Within PBEsol, a neutral O vacancy defect (v_O) (site 1 of 2) in YSi2TaO8 (space group I-4m2) (36-site supercell) is found to have a largest atomic shift in the host crystal of 0.175 angstrom.

Pb substituting for In in InGa3Al2N6 (space group P-4m2) (1 in 4) was studied in PBEsol, where its a equals 3.216 angstrom, its c lattice constant equals 13.68 angstrom, its ⟨d_NN⟩ (dopant site, 4-fold coordination) equals 2.227 angstrom and its relative variation of the volume per atom equals 1.017 %.

Within PBEsol+D3, a neutral As vacancy defect (v_As) (site 4 of 6) in GaB5As6 (space group Cm) (36-site supercell) (remark: doubtful: the moment doesn't fit the electron count, so bands are partly filled on this k-mesh) is found to have a total spin moment m_s of the cell of 0.891 μB and a maximum local spin moment of 0.088 μB.

Sn incorporated on the Bi sublattice (Sn_Bi) in a sheet of BiSbSTe2 (1/4 substitution) was studied in PBEsol (remark: doubtful: the moment doesn't fit the electron count, so bands are partly filled on this k-mesh), where its total spin moment m_s of the cell equals 0.532 μB and its maximum local spin moment equals 0.094 μB.

PtGe2 (space group Pnnm) was studied in AM05, where its density of states within about 0.2 eV of the Fermi energy equals 0.350 states/eV per atom.

the (110) ZrSiO4 surface (space group I4_1/amd) (4.6 Å slab) was studied in LDA, where its EA equals 4.1 eV.

Within rVV10, a sheet of SnSb2Te4 (space group R-3m) (2 layers) is found to have a VBM depth below vacuum of 4.9 eV.

Ta4C3N (space group Fmm2) was studied in PET-MAD-S 1.6 (machine-learned potential), where its arithmetic mean of the Voigt and Reuss shear moduli equals 131.7 GPa, its Young's modulus (Voigt–Reuss–Hill average) equals 332.9 GPa, its highest zone-center phonon frequency of the computed cell equals 613.6 cm-1 and its E_mix (ref. TaC and TaN, both P-6m2) equals -41.21 meV/atom.

Within MEAM (force field), the (110) Li surface (space group Im-3m) (12.1 Å slab) is found to have an E_surf of 0.4 J/m^2.

Within revPBE+D3(BJ), the (11-20) Li2Ag2Cl3Br surface (space group R3m) (3.8 Å slab) (remark: doubtful: it includes the strain energy of another functional's geometry) is found to have an E_surf of 0.5 J/m^2.

Ag5W3 (space group Im-3m) was studied in PBE, where its ΔE_f equals 1.1 eV per atom.

the (100) body-centered tetragonal In surface (6.7 Å slab) was studied in PET-MAD-S 1.6 (machine-learned potential), where its E_surf equals 0.4 J/m^2. In the lab, In (I4/mmm) shows a mean surface energy of 0.63 J/m² (generally measured just below melting point).

the (001) MnFeGe2 surface (space group P2_1) (4.7 Å slab) was studied in PBE, where its work function φ equals 4.5 eV.

the (100) orthorhombic NiGe surface (5.3 Å slab) was studied in PBEsol, where its mean NN distance equals 2.328 angstrom, its vertical distance between the film's topmost and bottommost nuclei equals 4.752 angstrom and its shortest interatomic distance d_min equals 2.294 angstrom.

the (001) rutile GeO2 surface (space group P4_2/mnm) (5.8 Å slab) was studied in PBE (remark: doubtful: it includes the strain energy of another functional's geometry), where its E_surf equals 1.0 J/m^2.

Within PET-OMat-S (machine-learned potential), ordered Pt2Ge0.25Si0.75 (space group Pm) is found to have a bulk elastic modulus of 172 GPa.